Formula, Symmetry, System, Functional, Remark, Result
Sc₂PdAg, "Fm3̄m, #225", "(1 1 0) surface, film thickness 7.0 Å", vdW-DF3-opt2, -, work function 3.74 eV
Y₂AuZn₃Ga₄, "C222, #21", "Ge at the Ga position (site 1 of 3), site fraction 1/12", HSE06, -, density of states within about 0.4 eV of the Fermi level 0.275 states/eV per atom
Ba2Pt6BSb, R-3m, -, r²SCAN, -, density of states within about 0.4 eV of the Fermi level 0.418 states/eV per atom
Li₄SeO₅, "C2/c, #15", -, HSE12s, -, theoretical band gap 5.34 eV
TiVRuSi2, Pmc21, -, SG4, -, energy of formation -0.72 eV per atom
Ti5Nb, Amm2, "(110) surface, 7.8 Å film", HSE06, -, work function 3.60 eV
Nb₃MoRu, "Cmcm, #63", -, r2SCAN+SOC, doubtful: it includes the strain energy of another functional's geometry, energy of formation -0.26 eV per atom
Mg₄In₃Ga₂, "C2/m, #12", "neutral In on the Mg site (next to 1 Ga, 7 In and 4 Mg), 36-atom supercell", HSE06, -, density of states within about 0.4 eV of the Fermi level 0.332 states/eV per atom